Computed values

CaRuSn2 (space group Cmcm) by r2SCAN => mean Ca Bader volume 14.1 Å^3, mean Ru Bader volume 23.3 Å^3, mean Sn Bader volume 26.0 Å^3
GaNi6Fe2 (space group C2/m, #12) by r2SCAN => mean Fe Bader volume 10.4 Å^3, mean Ni Bader volume 11.3 Å^3, mean Ga Bader volume 11.7 Å^3
K2MgPuO6 (space group Fm-3m) by r2SCAN => mean K Bader volume 16.7 Å^3, mean Mg Bader volume 4.9 Å^3, mean Pu Bader volume 12.2 Å^3, mean O Bader volume 14.2 Å^3
M′-TaNdO4 by r2SCAN => mean Nd Bader volume 15.7 Å^3, mean Ta Bader volume 9.6 Å^3, mean O Bader volume 13.6 Å^3
Rh2Nb (space group Pnma, #62) by r2SCAN => mean Nb Bader volume 12.5 Å^3, mean Rh Bader volume 16.3 Å^3
Sn2Sr3O7 (space group Cmcm, #63) by r2SCAN => mean Sr Bader volume 16.8 Å^3, mean Sn Bader volume 9.4 Å^3, mean O Bader volume 14.4 Å^3
GaCo5Nb2B2 (space group P4/mbm, #127) by r2SCAN => mean Nb Bader volume 12.7 Å^3, mean Co Bader volume 11.2 Å^3, mean Ga Bader volume 12.4 Å^3, mean B Bader volume 7.9 Å^3
Sr2TaPt7P3 (space group I-4m2) by r2SCAN => mean Sr Bader volume 16.2 Å^3, mean Ta Bader volume 12.1 Å^3, mean Pt Bader volume 19.8 Å^3, mean P Bader volume 15.9 Å^3